Compound & Symmetry & Method & Result \\
\hline
Zn2Te & Fm-3m, cubic & r2SCAN+rVV10 & fraction of incident solar radiation absorbed by a flat surface 32 %; −ε1/ε2 at 633 nm 0.37; R at 633 nm 68 %; visible light transmittance of a film 10 nm thick 17 %; ΔR between polarizations at 633 nm 0 points \\
delta-Pd2Al3 & P-3m1 & r2SCAN meta-GGA & fraction of incident solar radiation absorbed by a flat surface 43 %; −ε1/ε2 at 633 nm 0.06; R at 633 nm 54 %; visible light transmittance of a film 10 nm thick 32 % \\